Relaxed structures from a DFT study of Si on Hf's site next to a vacancy of O in HfZrO4 (Pc); polar orthorhombic phase, Hf and Zr in alternate (001) planes, at a 3-fold site of O

They can include metastable forms, forms that only their symmetry keeps from distorting, and reference structures, such as a clean host or a free molecule. Many lattices were held, and may come from another functional. Learned potentials proposed many of the starting structures, and made any amorphous part.

A supercell with the defect (15 Hf, 63 O, 1 Si and 16 Zr atoms, charge +2), relaxed in r2SCAN:
95
Lattice="10.5309 0 -0.0159 -0.0154 5.0511 10.1562 5.2654 -10.1022 -0.008" pbc="T T T"
Hf 10.686 -8.907 0.025
Hf 8.065 -6.223 -0.001
Hf 5.441 -3.85 0.008
Hf 10.695 -3.873 0.012
Hf 2.818 -1.159 0.005
Hf 8.046 -1.179 -0.013
O 4.06 -4.884 1.236
O 4.062 0.184 1.243
O 6.689 -5.232 1.275
O 11.953 -5.236 1.269
O 9.321 -4.878 1.263
O 1.404 -0.206 1.278
O 9.288 0.201 1.261
O 6.695 -0.216 1.395
O 13.841 -7.225 1.736
O 8.598 -2.225 1.725
O 5.909 -7.918 1.779
O 11.274 -7.899 1.793
O 8.596 -7.24 1.794
O 11.238 -2.892 1.815
O 5.97 -2.849 1.766
O 3.383 -2.214 1.761
Zr 10.36 -6.262 2.508
Zr 5.083 -6.236 2.53
Zr 7.73 -3.873 2.532
Zr 13.018 -3.872 2.504
Zr 10.323 -1.213 2.535
Zr 2.415 1.185 2.536
Zr 7.774 1.183 2.486
Zr 5.048 -1.143 2.609
O 3.58 -0.021 3.666
O 6.471 -5.223 3.83
O 9.128 -4.965 3.83
O 3.891 -4.849 3.834
O 11.579 -0.174 3.843
O 8.931 0.073 3.816
O 11.792 -5.434 3.893
O 6.233 0.58 4.072
O 14.705 -7.416 4.232
O 7.039 -7.844 4.308
O 12.447 -2.92 4.316
O 7.11 -2.732 4.26
O 9.788 -2.291 4.331
O 9.765 -7.505 4.361
O 4.549 -2.174 4.378
Hf 8.069 -6.263 5.093
Hf 10.723 -3.921 5.083
Hf 5.473 -3.844 5.07
Hf 2.741 -1.204 5.065
Hf 10.653 1.195 5.079
Hf 13.405 -6.067 5.195
Hf 8.117 -1.248 5.193
Si 5.251 1.355 5.192
O 4.25 0.333 6.1
O 6.733 -5.237 6.334
O 9.391 -4.916 6.346
O 14.616 -4.844 6.331
O 12.025 -0.117 6.34
O 12.005 -5.174 6.437
O 9.384 0.15 6.352
O 6.09 2.214 6.377
O 6.811 -0.325 6.475
O 11.291 -2.818 6.814
O 0.704 2.223 6.844
O 5.992 -2.896 6.875
O 8.693 -2.257 6.891
O 3.368 -2.079 6.878
O 3.388 2.874 6.883
O 8.634 2.863 6.85
Zr 10.427 -6.248 7.629
Zr 7.755 -3.895 7.638
Zr 5.172 -1.151 7.56
Zr 10.426 -1.19 7.648
Zr 7.762 1.143 7.589
Zr 2.476 1.238 7.64
Zr 15.655 -6.243 7.652
Zr 13.032 -3.761 7.673
O 3.866 0.195 8.81
O 6.488 -5.23 8.906
O 9.141 -4.887 8.877
O 14.367 -4.873 8.892
O 11.754 -0.156 8.906
O 6.474 -0.148 8.931
O 9.105 0.191 8.893
O 11.733 -5.191 8.96
O 7.063 2.292 9.233
O 7.162 -2.857 9.433
O 12.404 -2.809 9.414
O 4.516 -2.202 9.381
O 9.797 -2.189 9.439
O 1.861 2.226 9.422
O 4.498 2.826 9.361
O 9.76 2.85 9.428
Hf 5.412 -3.86 10.144
Hf 13.344 -1.141 10.105

A supercell with the defect (15 Hf, 63 O, 1 Si and 16 Zr atoms, charge +2), relaxed in HSE06:
95
Lattice="10.5309 0 -0.0159 -0.0154 5.0511 10.1562 5.2654 -10.1022 -0.008" pbc="T T T"
Hf 5.422 -8.905 -0.006
Hf 10.682 -8.902 0.027
Hf 8.063 -6.23 0.009
Hf 10.692 -3.87 0.023
Hf 5.44 -3.848 0.013
Hf 2.81 -1.16 0.004
Hf 8.044 -1.186 -0.009
O 4.068 -4.895 1.238
O 4.061 0.175 1.232
O 6.699 -5.225 1.278
O 11.961 -5.226 1.275
O 9.331 -4.893 1.268
O 1.408 -0.196 1.278
O 9.29 0.189 1.262
O 6.692 -0.214 1.398
O 13.847 -7.241 1.734
O 3.386 -2.227 1.745
O 8.607 -2.239 1.717
O 5.918 -7.904 1.768
O 11.279 -7.888 1.781
O 8.607 -7.254 1.791
O 11.246 -2.88 1.807
O 5.978 -2.846 1.757
Zr 10.357 -6.266 2.519
Zr 5.08 -6.238 2.538
Zr 7.728 -3.875 2.539
Zr 13.013 -3.873 2.511
Zr 10.319 -1.215 2.544
Zr 2.407 1.185 2.541
Zr 7.763 1.171 2.485
Zr 5.025 -1.158 2.586
O 3.573 -0.033 3.651
O 6.459 -5.212 3.827
O 9.118 -4.975 3.827
O 3.882 -4.853 3.831
O 11.567 -0.155 3.839
O 8.913 0.056 3.807
O 11.787 -5.419 3.895
O 6.248 0.623 4.077
O 14.721 -7.409 4.232
O 7.045 -7.837 4.299
O 12.446 -2.907 4.305
O 7.119 -2.735 4.259
O 9.792 -2.297 4.322
O 9.774 -7.497 4.371
O 4.552 -2.18 4.351
Hf 8.071 -6.264 5.104
Hf 10.729 -3.914 5.094
Hf 5.479 -3.835 5.073
Hf 2.752 -1.203 5.068
Hf 10.663 1.207 5.091
Hf 13.415 -6.061 5.202
Hf 8.126 -1.257 5.203
Si 5.262 1.366 5.203
O 4.272 0.321 6.092
O 6.746 -5.223 6.338
O 9.406 -4.926 6.346
O 14.631 -4.855 6.331
O 12.044 -0.105 6.343
O 12.019 -5.166 6.44
O 9.399 0.14 6.352
O 6.083 2.215 6.405
O 6.829 -0.321 6.485
O 11.305 -2.804 6.808
O 0.714 2.237 6.839
O 8.642 2.851 6.837
O 6.006 -2.878 6.861
O 8.71 -2.272 6.885
O 3.388 -2.095 6.861
O 3.39 2.865 6.882
Zr 10.42 -6.249 7.636
Zr 7.75 -3.89 7.645
Zr 5.175 -1.147 7.563
Zr 7.763 1.143 7.597
Zr 15.649 -6.246 7.66
Zr 13.03 -3.756 7.678
Zr 10.424 -1.19 7.655
Zr 2.469 1.245 7.654
O 3.851 0.181 8.805
O 6.472 -5.218 8.904
O 9.124 -4.899 8.87
O 14.354 -4.884 8.888
O 6.463 -0.139 8.931
O 11.74 -0.147 8.91
O 9.093 0.177 8.893
O 11.721 -5.183 8.961
O 7.059 2.295 9.229
O 7.153 -2.85 9.422
O 12.396 -2.8 9.399
O 4.507 -2.211 9.367
O 9.788 -2.199 9.426
O 1.849 2.235 9.411
O 4.49 2.818 9.354
O 9.75 2.84 9.413
Hf 13.344 -1.149 10.114

A supercell with the defect (15 Hf, 63 O, 1 Si and 16 Zr atoms, charge +2), relaxed in PBEsol:
95
Lattice="10.5309 0 -0.0159 -0.0154 5.0511 10.1562 5.2654 -10.1022 -0.008" pbc="T T T"
Hf 10.685 -8.91 0.019
Hf 8.066 -6.225 -0.002
Hf 5.44 -3.853 0.009
Hf 10.696 -3.877 0.01
Hf 2.818 -1.16 -0.001
O 4.056 -4.888 1.244
O 4.055 0.184 1.247
O 6.687 -5.235 1.28
O 11.95 -5.24 1.274
O 9.319 -4.88 1.269
O 1.401 -0.208 1.281
O 9.285 0.198 1.263
O 6.687 -0.224 1.389
O 13.841 -7.231 1.744
O 8.6 -2.224 1.729
O 5.911 -7.919 1.78
O 11.273 -7.903 1.794
O 8.6 -7.243 1.794
O 5.971 -2.853 1.773
O 11.24 -2.891 1.814
O 3.383 -2.215 1.76
Zr 10.36 -6.262 2.509
Zr 5.08 -6.236 2.532
Zr 7.728 -3.877 2.529
Zr 13.013 -3.875 2.503
Zr 10.323 -1.21 2.532
Zr 2.414 1.181 2.532
Zr 7.766 1.171 2.473
Zr 5.039 -1.145 2.601
O 3.593 -0.006 3.676
O 6.475 -5.228 3.831
O 9.13 -4.963 3.831
O 3.896 -4.838 3.835
O 11.589 -0.179 3.843
O 8.943 0.09 3.819
O 11.794 -5.422 3.89
O 6.246 0.564 4.064
O 14.731 -7.393 4.241
O 7.05 -7.853 4.307
O 12.45 -2.921 4.314
O 7.12 -2.742 4.262
O 9.792 -2.277 4.33
O 9.778 -7.494 4.361
O 4.553 -2.167 4.373
Hf 8.07 -6.264 5.09
Hf 10.723 -3.918 5.079
Hf 5.478 -3.843 5.066
Hf 2.743 -1.203 5.064
Hf 10.657 1.195 5.074
Hf 13.411 -6.057 5.193
Hf 8.114 -1.239 5.188
Si 5.252 1.343 5.195
O 4.237 0.319 6.114
O 6.729 -5.237 6.339
O 14.614 -4.839 6.338
O 12.017 -0.122 6.347
O 11.998 -5.175 6.438
O 9.384 -4.912 6.35
O 9.378 0.156 6.358
O 6.084 2.21 6.399
O 6.801 -0.316 6.476
O 11.288 -2.819 6.817
O 0.706 2.222 6.845
O 5.994 -2.892 6.874
O 8.69 -2.251 6.888
O 3.367 -2.083 6.881
O 3.388 2.87 6.881
O 8.632 2.865 6.852
Zr 10.418 -6.245 7.622
Zr 15.652 -6.241 7.648
Zr 7.751 -3.894 7.632
Zr 5.167 -1.15 7.562
Zr 10.42 -1.185 7.642
Zr 7.758 1.145 7.592
Zr 2.47 1.234 7.638
Zr 13.026 -3.764 7.672
O 3.865 0.195 8.816
O 6.488 -5.232 8.906
O 9.139 -4.886 8.876
O 14.368 -4.873 8.891
O 6.474 -0.152 8.932
O 11.754 -0.162 8.909
O 9.105 0.19 8.896
O 11.733 -5.196 8.955
O 7.07 2.28 9.243
O 7.164 -2.863 9.429
O 12.408 -2.82 9.418
O 4.518 -2.199 9.381
O 9.798 -2.188 9.432
O 1.864 2.218 9.418
O 4.502 2.831 9.359
O 9.764 2.852 9.423
Hf 5.414 -3.862 10.141
Hf 13.345 -1.144 10.105
Hf 8.034 3.87 10.138

A supercell with the defect (15 Hf, 63 O, 1 Si and 16 Zr atoms, charge +2), relaxed in RPBE:
95
Lattice="10.5309 0 -0.0159 -0.0154 5.0511 10.1562 5.2654 -10.1022 -0.008" pbc="T T T"
Hf 10.69 -8.91 0.016
Hf 8.067 -6.225 -0.01
Hf 5.442 -3.853 0.004
Hf 10.697 -3.877 0.002
Hf 2.822 -1.163 -0.001
O 4.047 -4.872 1.239
O 4.052 0.194 1.25
O 6.674 -5.246 1.275
O 11.941 -5.248 1.265
O 9.307 -4.868 1.262
O 1.394 -0.221 1.277
O 9.28 0.209 1.261
O 6.688 -0.226 1.397
O 8.591 -2.219 1.742
O 5.899 -7.933 1.801
O 11.266 -7.909 1.807
O 8.586 -7.233 1.808
O 13.83 -7.212 1.752
O 5.962 -2.856 1.786
O 11.231 -2.905 1.835
O 3.376 -2.203 1.786
Zr 10.36 -6.262 2.5
Zr 5.081 -6.235 2.522
Zr 7.725 -3.88 2.524
Zr 13.015 -3.878 2.498
Zr 10.323 -1.213 2.526
Zr 2.42 1.177 2.525
Zr 7.773 1.188 2.481
Zr 5.056 -1.133 2.612
O 3.614 0.02 3.688
O 6.477 -5.244 3.827
O 9.135 -4.95 3.825
O 3.898 -4.842 3.83
O 11.602 -0.197 3.835
O 8.95 0.094 3.814
O 11.794 -5.449 3.88
O 6.257 0.557 4.071
O 14.702 -7.414 4.235
O 7.051 -7.864 4.316
O 12.466 -2.94 4.332
O 7.122 -2.75 4.265
O 9.798 -2.265 4.345
O 9.783 -7.495 4.359
O 4.57 -2.148 4.398
Hf 8.07 -6.267 5.082
Hf 5.47 -3.85 5.066
Hf 10.717 -3.919 5.07
Hf 2.743 -1.2 5.057
Hf 10.652 1.187 5.062
Hf 13.394 -6.077 5.185
Hf 8.098 -1.232 5.179
Si 5.253 1.342 5.189
O 4.226 0.344 6.121
O 6.716 -5.249 6.332
O 9.37 -4.901 6.346
O 14.595 -4.833 6.332
O 12.003 -0.132 6.337
O 11.982 -5.185 6.432
O 9.361 0.168 6.352
O 6.098 2.219 6.376
O 6.776 -0.315 6.461
O 11.27 -2.83 6.833
O 5.976 -2.909 6.897
O 8.666 -2.236 6.904
O 3.349 -2.069 6.901
O 0.695 2.212 6.855
O 3.382 2.881 6.896
O 8.623 2.872 6.869
Zr 10.422 -6.245 7.616
Zr 15.652 -6.239 7.641
Zr 7.753 -3.9 7.627
Zr 5.163 -1.153 7.56
Zr 10.417 -1.182 7.632
Zr 7.754 1.142 7.582
Zr 2.475 1.228 7.624
Zr 13.023 -3.77 7.66
O 3.877 0.212 8.808
O 6.5 -5.249 8.899
O 11.742 -5.208 8.949
O 9.152 -4.873 8.873
O 14.378 -4.857 8.884
O 6.485 -0.165 8.923
O 11.763 -0.173 8.893
O 9.115 0.207 8.887
O 7.081 2.27 9.25
O 7.183 -2.882 9.448
O 12.427 -2.838 9.433
O 4.54 -2.178 9.402
O 9.816 -2.171 9.446
O 1.884 2.2 9.434
O 4.518 2.844 9.369
O 9.781 2.871 9.442
Hf 5.416 -3.864 10.137
Hf 13.344 -1.141 10.095
Hf 8.034 3.874 10.139
